Calculated properties

monoclinic HfO2 in P21/c, Sc on Hf's site next to Ti on Hf's site, charge 0, spin 1/2, about C1 symmetry, nucleus: Sc with 7 O at 2.12 to 2.32 Å, part of the defect, 2.19 Å from the atom with the most spin / PBEsol on HSE06 geometries (remark: a lower, rearranged state exists) / spin-up minus spin-down electron count in the atom's Voronoi cell: -0.008 electrons
4H-SiC, nearest-neighbor Mg(Si)–B(Si) pair, 4H polytype, charge +1, spin 1, on the quasi-cubic site of Si and the quasi-cubic site of Si, about C1 symmetry, nucleus: Si with 4 C at 1.85 to 1.88 Å, 1.85 Å from the atom with the most spin / r2SCAN on HSE06 geometries / spin-up minus spin-down electron count in the atom's Voronoi cell: -0.003 electrons